Computed values

[transition-state theory on HSE06-D3(BJ)//r2SCAN+rVV10] amorphous SiO2 with 4.1 OH per nm², reaction O-H* + MoF6 → O-MoF5* + HF at a full inhibitor layer of (dimethylamino)trimethylsilane (bound by SiMe3(NMe2) + H* → SiC3H9* + C2H7N; 2.8 per nm²), 1.45 nm² cell, gas at 10 Pa (remark: not checked against measurements; one patch of a glass that a learned potential made; the slab has a lower form; with estimated vibrations): common logarithm of the forward reaction rate coefficient (per second, from the adsorbed state) at 400 °C = -3.5